At the rev-vdW-DF2 level, CH3CHOH on CH2CHCH2-precovered Mo(110) (2.7 CH2CHCH2/nm²) (1.12 nm² surface supercell) shows a minimum adsorbate–surface C–Mo distance of 2.27 angstrom, a minimum adsorbate–surface H–Mo distance of 2.12 angstrom, a minimum adsorbate–surface O–Mo distance of 2.22 angstrom, a longest C-H bond length in the adsorbate of 1.15 angstrom, a length of the C–C bond in the adsorbed state of 1.53 angstrom and a C–O bond length in the adsorbate of 1.50 angstrom.